RuBa2RbO5 (Immm) was studied in DFT (r2SCAN), where its net magnetic moment equals 0.00 μB per atom.